crystal & space group & system & method & remark & result \\
\hline
2H-tin(IV) sulfide & - & F-on-S substitution & DD-RSH-CAM & further charges may be stable & transition level above valence band (+1/0) 2.25 eV; transition level below conduction band (+1/0) 0.44 eV; transition level above valence band (0/-1) 2.47 eV; transition level below conduction band (0/-1) 0.22 eV \\
zircon-type yttrium orthoarsenate & I41/amd & - & r2SCAN meta-GGA & - & formation energy -2.62 eV per atom \\
In3(PO4)2 & I-43d & O and P on each other's sites, charge: 0 & r2SCAN meta-GGA & ends as another defect, in which an exchanged atom lies far from the site that it was given & energy to exchange two nearby atoms 13.11 eV \\
rhombohedral Ba2RhP & R3m & - & r2SCAN+rVV10 & - & layer thickness between outermost nuclei 3.98 Å; layer strain when freed 1.0 %; layer spacing in the crystal 8.74 Å; shortest contact between layers 5.24 Å \\
trigonal SrCu2GeS4 & P3221 & Sr vacancy, optimal growth conditions for forming the defect & r2SCAN with HSE06 band edges & further charges may be stable & formation energy with Fermi level at valence band top (charge -2) 2.98 eV \\
orthorhombic hafnium dioxide (HfO2) & Pca21 & interstitial H complexed with a Hf vacancy & PBE0 & - & transition level above valence band (-1/-3) 2.08 eV \\
monoclinic Al4SiO8 & C2/m & interstitial H & r2SCAN with HSE06 band edges & - & transition level above valence band (+1/-1) 4.19 eV; transition level below conduction band (+1/-1) 2.44 eV \\
NaZnP & P4/nmm & Li on Zn's site & r2SCAN with HSE06 band edges & - & transition level above valence band (0/-1) 0.04 eV; transition level below conduction band (0/-1) 1.73 eV \\
Pb2(BO3)Br & P321 & N on O's site, in the growth that favours it most & r2SCAN with HSE06 band edges & - & formation energy with Fermi level in mid gap 2.21 eV \\
cubic Mg3HgTe4 & P-43m & (2 1 0) surface, terminated by Hg (out of MgHg) over half a layer of Te, half a layer of Mg and 2 Te, from the bulk band edges & r2SCAN+rVV10 & - & ionization potential 5.67 eV \\
LaSiP3 & P21/c & Se on P's site, site 4e at 0.32 0.71 0.74, in the growth that favours it most & r2SCAN with HSE06 band edges & further charges may be stable & formation energy with Fermi level in mid gap 0.43 eV \\
CaAl2Si2-type BaCd2As2 & P-3m1 & (10-12) surface, terminated by As over Cd & r2SCAN+rVV10 & - & calculated gap at face 0.74 eV \\